First-principles data

[r2SCAN] β-Si3N4 (P63/m), Ge on Si's site next to Hf on Si's site, net spin 0 μB at charge 0 and 1 μB at charge -1 (remark: one charge is never the lowest (negative U); the pair isn't bound at some charges; such energies were too low in their lab check): vertical emission energy if radiative (electron capture at charge 0) = 0.09 eV, vertical photoionization energy (electron release from charge -1) = 2.08 eV, vertical emission energy if radiative (hole capture at charge -1) = 2.91 eV, vertical photoionization energy (hole release from charge 0) = 4.90 eV
[HSE06] ZnO, substitutional Sb impurity at the Zn site (Sb_Zn), M_tot = 1 μ_B at q = +2, M_tot = 0 μ_B at q = +1 (remark: one charge is never the lowest (negative U); such energies were too low in their lab check): vertical emission energy if radiative (electron capture at charge +2) = 0.41 eV, vertical photoionization energy (electron release from charge +1) = 2.07 eV, vertical emission energy if radiative (hole capture at charge +1) = 0.48 eV, vertical photoionization energy (hole release from charge +2) = 2.14 eV
[r2SCAN] InP, substitutional Bi impurity at the In site (Bi_In), M_tot = 0 μ_B at q = +2, M_tot = 1 μ_B at q = +1 (remark: such energies were too low in their lab check): vertical emission energy if radiative (electron capture at charge +2) = 0.83 eV, vertical photoionization energy (hole release from charge +2) = 0.20 eV
[DD-r2SCAN] beta-Ga2O3 (C2/m), Li on Ga's site next to a vacancy of O, on the Ga site with 6 O neighbours at a mean 2.00 Å and the O site with 3 Ga neighbours at a mean 1.87 Å, net spin 1 μB at charge -1 and 0 μB at charge -2, in a metastable form at charge -1 (remark: one charge is never the lowest (negative U); such values missed their lab check): vertical emission energy if radiative (electron capture at charge -1) = 0.63 eV, vertical photoionization energy (electron release from charge -2) = 3.55 eV
[DD-r2SCAN] bixbyite In2O3, H-N pair (H_i–N_O), net magnetization 1 μB (q = +3), 0 μB (q = +2), metastable geometry for q = +2 (remark: it has rearranged away from the named sites; one charge is never the lowest (negative U); the pair isn't bound at some charges; the host also self-traps holes; such values missed their lab check): vertical emission energy if radiative (hole capture at charge +2) = 0.50 eV, vertical photoionization energy (hole release from charge +3) = 3.38 eV
[HSE06] MgO, substitutional Os impurity at the Mg site (Os_Mg), M_tot = 1 μ_B at q = +1, M_tot = 0 μ_B at q = 0 (remark: such energies were too low in their lab check): vertical emission energy if radiative (electron capture at charge +1) = 1.79 eV, vertical photoionization energy (electron release from charge 0) = 4.17 eV, vertical emission energy if radiative (hole capture at charge 0) = 2.37 eV, vertical photoionization energy (hole release from charge +1) = 4.75 eV
[DD-r2SCAN] 4H-SiC (P63mc), vacancy of Si next to interstitial O, on the hexagonal site of Si, net spin 0 μB at charge 0 and 1 μB at charge -1 (remark: the same atoms are lower as another defect; the spin is unsure; may be a broken-symmetry spin state; such values missed their lab check): vertical emission energy if radiative (electron capture at charge 0) = 0.87 eV, vertical photoionization energy (electron release from charge -1) = 1.87 eV, vertical emission energy if radiative (hole capture at charge -1) = 1.63 eV, vertical photoionization energy (hole release from charge 0) = 2.63 eV
[HSE06] m-HfO2, W-Si pair (W_Hf–Si_Hf), net magnetization 1 μB (q = +1), 2 μB (q = 0), metastable geometry for q = +1 (remark: such energies were too low in their lab check): vertical emission energy if radiative (electron capture at charge +1) = 1.44 eV, vertical photoionization energy (electron release from charge 0) = 3.28 eV
[DD-r2SCAN] GaN, S-Li pair (S_N–Li_Ga), M_tot = 2 μ_B at q = +1, M_tot = 1 μ_B at q = 0 (remark: such values missed their lab check): vertical emission energy if radiative (electron capture at charge +1) = 2.30 eV, vertical photoionization energy (hole release from charge +1) = 1.39 eV
[DD-r2SCAN] monoclinic ZrO2 (P21/c), Sr on Zr's site, net spin 1 μB at charge +1 and 0 μB at charge 0 (remark: the same atoms are lower as another defect; such values missed their lab check): vertical emission energy if radiative (electron capture at charge +1) = 3.39 eV
[r2SCAN] Si, Te-B pair (Te_Si–B_Si), M_tot = 0 μ_B at q = +1, M_tot = 1 μ_B at q = 0 (remark: depends on the cell's size; such energies were too low in their lab check): vertical emission energy if radiative (electron capture at charge +1) = 0.06 eV, vertical photoionization energy (electron release from charge 0) = 0.10 eV, vertical emission energy if radiative (hole capture at charge 0) = 0.67 eV, vertical photoionization energy (hole release from charge +1) = 0.71 eV
[r2SCAN] GaAs, substitutional Au impurity at the Ga site (Au_Ga), M_tot = 1 μ_B at q = -1, M_tot = 0 μ_B at q = -2 (remark: such energies were too low in their lab check): vertical emission energy if radiative (electron capture at charge -1) = 0.24 eV, vertical photoionization energy (electron release from charge -2) = 0.44 eV, vertical emission energy if radiative (hole capture at charge -2) = 0.52 eV, vertical photoionization energy (hole release from charge -1) = 0.72 eV